First-principles data

Formula	Symmetry	Case	Method	Remark	Result
Cd4ZnSTe4	Cm, monoclinic	As incorporated on the Te sublattice (As_Te) (site 2 of 4), 1/12 substitution	DFT (r2SCAN)	-	theoretical maximum gap around the Fermi energy 0.905 eV; theoretical HOMO-LUMO gap 0.000 eV
CaRhN	P4/mmm, tetragonal	(110) surface plane, 5.0 Å thick	DFT (r2SCAN)	-	E_surf 0.80 J m⁻²
GaAl3P2As2	Cmm2, orthorhombic	Ge incorporated on the Ga sublattice (Ge_Ga), 1/4 substitution	DFT (r2SCAN)	-	unit cell dimension a 7.874 Å; lattice parameter b 7.914 Å; lattice parameter c 5.583 Å; doped-site bond distance d_avg, averaged over the 4 nearest neighbours 2.466 Å; change in cell volume per atom 0.501 %
SrCa3Zn2	P4mm, tetragonal	-	PET-MAD-S 1.6 (machine-learned potential)	-	modulus of rigidity (Hill average) 17.05 GPa; isotropic Young's modulus in the Voigt–Reuss–Hill (VRH) scheme 41.14 GPa; C11 47.95 GPa; C12 8.90 GPa; C13 14.07 GPa; C33 40.12 GPa
TiMo2NbSe8	Pmm2, orthorhombic	neutral vacancy on the Se sublattice (V_Se) (next to 2 Mo and 1 Ti), 24-atom simulation cell, with respect to the elemental phases	DFT (r2SCAN)	doubtful: it includes the strain energy of another functional's geometry	ΔEf 2.12 eV
cubic ZrAl3	-	(111) surface plane, 9.4 Å thick	DFT-LDA	doubtful: it includes the strain energy of another functional's geometry	E_surf 1.28 J m⁻²
AcOH	R-3m, rhombohedral	(10-10) surface plane, 4.8 Å thick	DFT (r2SCAN)	-	ionisation energy 3.84 eV
MgZr6Bi2	P-62m, hexagonal	(10-10) surface plane, 6.7 Å thick	DFT (r2SCAN)	-	WF 3.48 eV
Au5Ag2Cu	C2/m	neutral Ag-on-Au antisite (next to 8 Au and 4 Cu), 32-atom cell, from the pure elements	r2SCAN+SOC	doubtful: it includes the strain energy of another functional's geometry	ΔEf -0.02 eV
RhPt5In2	Pbam, orthorhombic	Co incorporated on the Rh sublattice (Co_Rh), 1/4 substitution	DFT (r2SCAN)	-	DOS near EF (about ±0.4 eV) 0.675 states/eV per atom; spin polarization ratio near the Fermi energy 0.60 %; total spin moment ms of the cell 2.398 Bohr magnetons; maximum site-projected spin moment 2.177 Bohr magnetons
Sc4Pd2NiZn	R-3m, rhombohedral	(11-20) surface plane, 6.9 Å thick	hybrid DFT (HSE06)	-	DOS near EF (about ±0.2 eV) 0.521 states/eV per atom
CoNi2Al4	R-3m, rhombohedral	Cu incorporated on the Ni sublattice (Cu_Ni), 1/8 substitution	DFT (PBEsol)	-	DOS near EF (about ±0.4 eV) 0.306 states/eV per atom
RuS	-	neutral S vacancy in a sheet, 36-atom cell	HISS	doubtful	WF 5.23 eV
ScO2	C2/m, monoclinic	-	LAK	-	theoretical maximum gap around the Fermi energy 4.138 eV; theoretical HOMO-LUMO gap 4.138 eV
Sr3SiO	Imma, orthorhombic	Sb incorporated on the Si sublattice (Sb_Si), 1/8 substitution	DFT (r2SCAN)	doubtful	total spin moment ms of the cell 0.250 Bohr magnetons; maximum site-projected spin moment 0.006 Bohr magnetons
chalcopyrite CdGeP2	I-42d, tetragonal	Si incorporated on the Cd sublattice (Si_Cd), 1/10 substitution	DFT (r2SCAN)	-	substitutional energy 2.17 eV